* a free-standing (112) film of 6 cation layers cut from anatase (I41/amd) TiO2, with 2 H2O taken up on each face per 29 Å² cell: r2SCAN on r2SCAN+rVV10 geometries (remark: not checked against measurements; these methods wrongly put other TiO2 phases below rutile) energy relative to bulk rutile (P42/mnm) and isolated H₂O at 0 K -138.3 meV per cation, bulk energy of the corresponding polymorph with respect to rutile (P42/mnm) -42.5 meV per cation